DFT results

When GeN₈Si₂Sn₃ (No. 6) (uniaxially strained by -1.5% along [010]) is calculated with DFT-PBE, the m_e* is 0.24 m_0.
Experiment gives unstrained CsI (CsCl type, Pm-3m) an electron mass of 0.96 m_e (polaron mass). When rock-salt cesium iodide (+1.5% equibiaxial strain in (001)) is calculated with DFT-PBEsol, the m_e* is 0.34 m_0.
When BiI3 (P-3) (+2.4% biaxial strain in the (0001) plane) is calculated with DFT (LDA), the m_e* is 0.55 m_0.
We ran DFT (LDA) on S₂SnZn (No. 187) (remark: doubtful) and found that its m_e* is 0.85 m_0.
When MgZn2Se3 (P3m1) is calculated with DFT (LDA), the m_e* is 0.12 m_0.
When CdLi₂O₄Si (No. 20) (uniaxially strained by +0.5% along [001]) is calculated with DFT-PBE, the m_e* is 0.48 m_0.
When a sheet of Sb₂Te₃ (antimony telluride) is calculated with PBE+D3(BJ), the m_e* is 0.11 m_0.
When InN₃ScY (No. 164) (+1.5% equibiaxial strain in (0001)) is calculated with DFT-PBE, the m_e* is 0.37 m_0.
When Mg₇O₈Zn (No. 10) is calculated with DFT (r2SCAN), the m_e* is 0.38 m_0.
When B₆N₅P (No. 8) is calculated with DFT (LDA), the m_e* is 0.43 m_0.
We ran DFT-PBE on AlC₂CuO₆ (No. 148) and found that its m_e* is 1.39 m_0.
We ran DFT-PBEsol on Bi4O3S3 (P2/m) and found that its m_e* is 0.24 m_0.
When Li2NbBiO6 (R3) (-0.5% biaxial strain in the (0001) plane) is calculated with DFT-PBE, the m_e* is 0.66 m_0.
When a sheet of In₂SSe (in-plane ε_xx = ε_yy = +1%) is calculated with DFT (r2SCAN), the m_e* is 0.22 m_0.
We ran DFT-PBEsol on GeSi4 (R3m) (+2% biaxial strain in the (10-10) plane, other dimensions held) and found that its m_e* is 0.27 m_0.
We ran DFT-PBE on GeN₈Si₅ (No. 6) (uniaxially strained by -1% along [100]) and found that its m_e* is 0.46 m_0.
We ran DFT-PBEsol on InN₂Sc (No. 123) and found that its m_e* is 0.11 m_0.
We ran DFT-PBEsol on BiO₆Pb₂Ta (No. 38) (+2.25% shear deformation between [001] and [100]) and found that its m_e* is 0.53 m_0.
When CdS₄Zn₃ (No. 156) (under biaxial strain of +2% in the (0001) plane, other dimensions fixed) is calculated with PW91, the m_e* is 0.15 m_0.
When BaHfO₆SrTi (No. 25) is calculated with DFT (LDA), the m_e* is 0.60 m_0.
We ran DFT-PBEsol on CdO₆Sn₂Zn (No. 146) and found that its m_e* is 0.18 m_0.
We ran DFT-PBE on Zn2SnGeN4 (Pc) (+1.5% uniaxial strain along [001], other dimensions held) (remark: doubtful: the differences between the cells may be largely numerical noise or rounding) and found that its m_e* is 0.09 m_0.
We ran DFT-PBEsol on CO₂ (carbon dioxide) (No. 180) (external pressure of 12 GPa) and found that its m_e* is 0.77 m_0.
We ran DFT-PBE on α-zinc phosphide (uniaxially strained by -0.8% along [100]) (remark: doubtful: the gap is so narrow that the bands may be inverted) and found that its m_e* is 0.15 m_0.
When Mo2SSeTe2 (Cm) (+2.25% shear strain between [100] and [010]) is calculated with rVV10 (remark: doubtful: the k-points may have missed a band edge, or a crossing of bands), the m_e* is 0.74 m_0.
We ran DFT (LDA) on MnCl₂ (manganese(II) chloride) (No. 12) (remark: doubtful) and found that its m_e* is 1.84 m_0.
When ilmenite-type MnNiO₃ (uniaxially strained by +1.5% along [11̄00]) is calculated with DFT-PBE (remark: not the ground state; doubtful: the gap is so narrow that the bands may be inverted), the m_e* is 2.32 m_0.
When Li₇NaO₄ (No. 8) is calculated with LAK, the m_e* is 0.73 m_0.
When CdO₂Sn (No. 99) is calculated with optB88-vdW, the m_e* is 0.45 m_0.
We ran rSCAN on rutile-type CaBr2 (P42/mnm) and found that its m_e* is 0.73 m_0.
When K5PS4Cl2 (Amm2) is calculated with revPBE, the m_e* is 0.59 m_0.
Experiment gives CdS (wurtzite, P63mc) at ambient pressure an electron mass of 0.208 m_e. We ran LDA+SOC on zinc-blende CdS (F-43m) (at 1 GPa) and found that its m_e* is 0.10 m_0.